[HSE06] c-Si, aluminum–indium complex (Al_Si–In_Si), charge -1, spin 1/2, about C3v symmetry, nucleus: Si with 4 Si at 2.34 to 2.36 Å, 6.17 Å from the atom with the most spin, mean of 3 alike: Voronoi atomic spin population ρ = 0.025 electrons, atomic s spin population ρs (PAW sphere) = 0.002 electrons, Np↑ − Np↓ in the atom's PAW sphere = 0.008 electrons, atomic d spin population ρd (PAW sphere) = 0.002 electrons